DFT results

At the r²SCAN+rVV10 level, Al adatom on free-standing monolayer GaS shows a most stable charge state for E$_F$ at midgap of 1 e.
According to r²SCAN+rVV10, I adsorbed on free-standing single-layer h-BN has a most stable charge state for E$_F$ at midgap of -1 e.
At the dielectric-dependent range-separated hybrid r²SCAN level, Cl_Se defect in a free-standing 1T-ZrSe$_2$ monolayer shows a most stable charge state for E$_F$ at midgap of 1 e, a q$_{max}$ (stable charge states) of 1 e and a most negative stable charge state of 0.00 e.
At the dielectric-dependent range-separated hybrid r²SCAN level, CN on Te's site in free-standing monolayer 2H-MoTe2 shows a most stable charge state for E$_F$ at midgap of 1 e, a q$_{max}$ (stable charge states) of 1 e and a most negative stable charge state of -1 e.
At the rev-vdW-DF2 level, O_Se defect in a free-standing 1T-HfSe$_2$ monolayer shows a most stable charge state for E$_F$ at midgap of 0.00 e.
According to dielectric-dependent range-separated hybrid r²SCAN, Mo–S divacancy in freestanding monolayer 2H-MoS$_2$ has a most stable charge state for E$_F$ at midgap of 0.00 e, a q$_{max}$ (stable charge states) of 1 e and a most negative stable charge state of -2 e.
According to rev-vdW-DF2, substitutional defect Cu_Se in an unsupported 2H-WSe$_2$ sheet one monolayer thick has a most stable charge state for E$_F$ at midgap of 0.00 e.
At the dielectric-dependent range-separated hybrid r²SCAN level, Sn_S defect in a free-standing 1T-SnS$_2$ monolayer (remark: a further charge may be stable) shows a most stable charge state for E$_F$ at midgap of 1 e, a q$_{max}$ (stable charge states) of 2 e and a most negative stable charge state of -2 e.
At the rev-vdW-DF2 level, an adatom of O on free-standing monolayer arsenene (buckled honeycomb) shows a most stable charge state for E$_F$ at midgap of 0.00 e.
At the rev-vdW-DF2 level, Cl on an outer site of N in free-standing monolayer MoSi2N4 shows a most stable charge state for E$_F$ at midgap of 0.00 e.
According to dielectric-dependent range-separated hybrid r²SCAN, V_Zr in free-standing monolayer 1T-ZrS$_2$ has a most stable charge state for E$_F$ at midgap of 0.00 e, a q$_{max}$ (stable charge states) of 2 e and a most negative stable charge state of -2 e.
According to r²SCAN+rVV10, the Se-vacancy defect in suspended monolayer GeSe with the puckered, black-phosphorus-like structure has a most stable charge state for E$_F$ at midgap of 0.00 e.